DFT results

Compound & Space group & Method & Result \\
\hline
rhombohedral MoCrAt$_{6}$ & R3, rhombohedral & r2SCAN+rVV10 & volume 37.8 Å³ per atom \\
cubic K$_{2}$CdZnF$_{6}$ & Fm$\bar{3}$m, cubic & PBEsol & formation energy -2.48 eV per atom \\
triclinic ScIBr & P$\bar{1}$, triclinic & r2SCAN+rVV10 & largest atomic moment 0.61 μB; magnetisation 0.00 T; lead of parallel spins over the best other order -8 meV per magnetic atom \\
cubic potassium hexafluoroantimonate (KSbF$_{6}$) & F$\bar{4}$3m, cubic & PBE0 & volume 20.6 Å³ per atom \\
orthorhombic cesium hydride (CsH) & Cmcm, orthorhombic & G0W0 from r2SCAN & calculated excess of the least direct gap over the band gap by G0W0, before the exciton 0.07 eV \\
Nb4I13Br3 & P1 & r2SCAN+rVV10 & volume 35.1 Å³ per atom \\
orthorhombic vanadium oxydifluoride (VOF$_{2}$) & Fdd2, orthorhombic & PBE & largest atomic moment 0.70 μB; magnetisation 0.17 T; lead of parallel spins over the best other order 3 meV per magnetic atom \\
tetragonal Zr$_{4}$MoCoSi$_{2}$ & I4/mcm, tetragonal & r2SCAN & volume 17.6 Å³ per atom \\
monoclinic K$_{2}$AuAs & C2/c, monoclinic & r2SCAN & calculated least direct gap 1.10 eV \\
RbAuCl2 & Pa-3 & r2SCAN & calculated least direct gap 4.04 eV \\
monoclinic Li$_{2}$Ni$_{2}$TeO$_{6}$ & C2/m, monoclinic & r2SCAN+U & largest atomic moment 1.68 μB; magnetisation 0.00 T; lead of parallel spins over the best other order -5 meV per magnetic atom \\
orthorhombic La$_{4}$O$_{4}$(O$_{2}$)F$_{2}$ & Cmm2, orthorhombic & HSE06 & calculated least direct gap 4.33 eV \\